{"compound": "CsVN2", "space_group": "Fd-3m, cubic", "method": "r²SCAN+rVV10, quasi-harmonic to first order", "average linear CTE at 300 K (r2SCAN) [×10⁻⁶ K⁻¹]": 1.4, "mean linear CTE (300–1000 K, r2SCAN) [×10⁻⁶ K⁻¹]": 2.5, "average Grüneisen parameter at 300 K (r2SCAN)": 0.28, "thermal pressure coefficient αK_T at 300 K calculated with r²SCAN [MPa/K]": 0.51}
{"compound": "HoAl2", "space_group": "Fd-3m", "method": "r²SCAN, quasi-harmonic to first order", "average linear CTE at 300 K (r2SCAN) [×10⁻⁶ K⁻¹]": 10.5, "mean linear CTE (300–1000 K, r2SCAN) [×10⁻⁶ K⁻¹]": 11.2, "average Grüneisen parameter at 300 K (r2SCAN)": 1.41, "thermal pressure coefficient αK_T at 300 K calculated with r²SCAN [MPa/K]": 2.73}
{"compound": "AlRuReO6", "space_group": "P42nm", "method": "r²SCAN, quasi-harmonic to first order", "average linear CTE at 300 K (r2SCAN) [×10⁻⁶ K⁻¹]": 4.1, "mean linear CTE (300–1000 K, r2SCAN) [×10⁻⁶ K⁻¹]": 5.6, "average Grüneisen parameter at 300 K (r2SCAN)": 1.10}
{"compound": "GdBiSc2O6", "space_group": "Pmn21", "method": "r²SCAN, quasi-harmonic to first order", "average linear CTE at 300 K (r2SCAN) [×10⁻⁶ K⁻¹]": 7.6, "mean linear CTE (300–1000 K, r2SCAN) [×10⁻⁶ K⁻¹]": 8.7, "average Grüneisen parameter at 300 K (r2SCAN)": 1.37, "thermal pressure coefficient αK_T at 300 K calculated with r²SCAN [MPa/K]": 3.61}